formula, space group, system, theory, remark, result
NiSi2, Fm-3m, "Fe on Si's site, rich limits set by the pure elements or spontaneous vacancies, ignoring other compounds", RPBE on r2SCAN geometries, not checked against measurements, dissolution energy of Fe from bulk Fe (Ni-rich) -0.25 eV; dissolution energy of Fe from bulk Fe (Si-rich) 0.22 eV
gaseous Ru(CO)4(py)⁻, -, "doublet, in loosely held pieces, anion of: tetracarbonyl(pyridine)ruthenium", ωB97X-D3(BJ), -, Ru-C distance (min.) 1.882 angstrom; distance between Ru and N 6.940 angstrom
clean Mo(110) single-crystal surface, -, "ordered monolayer of the carboxylic acid C8H8O2 (R-COOH → RCOO* + ½ H2, R = benzyl), 4.77 molecules/nm², 2 per cell", r2SCAN+rVV10 on rev-vdW-DF2 geometries, "this kind of calculation missed its lab check; such changes were mostly too negative; a carboxylate has bent over, and binds through its carbon too", work function difference (coated minus uncoated) -0.73 eV
uncovered (0001) face of cobalt, -, "Cl atom (bonded to Mo, and to 2 Co of the surface; one of 2 alike) of intact adsorbed MoOCl4, adsorption density 1.19 nm⁻²", RPBE ΔSCF on r2SCAN+rVV10 geometries, "not checked against measurements; at best metastable, as a reacted form is lower", "BE(Cl 2p3/2) + Φ(adsorbate-free surface) − BE(Cl 2p3/2, Cl bonded to Mo in MoOCl4 gas) -2.06 eV"